First-principles data

1. missing O atom with N added, near the boundary of amorphous Al₂O₃ on amorphous InGa₃Zn₂O₈, depth in a-Al₂O₃ = 0.4 Å, relative to interface 2: HSE06 (remark: one site in one model; includes a wider rearrangement of the stack; this method missed its lab check) +3/+2 trap level above the valence band edge of amorphous InGa₃Zn₂O₈ 1.88 eV, +2/+1 trap level above the valence band edge of amorphous InGa₃Zn₂O₈ 2.10 eV, +1/-1 trap level above the valence band edge of amorphous InGa₃Zn₂O₈ 2.65 eV